First-principles data

formula, symmetry, case, method, remark, result
Pd3Ni3Ag2Sn4, "P2/m, monoclinic", "neutral vacant palladium site (Va_Pd) (11-fold site), 24-atom cell, from the pure elements", optB88-vdW, doubtful: it includes the strain energy of another functional's geometry, formation enthalpy -0.09 eV
ordered RuPdSb0.5As0.5, "P-4m2, tetragonal", -, r²SCAN+SOC, -, computed Eg 0.00 eV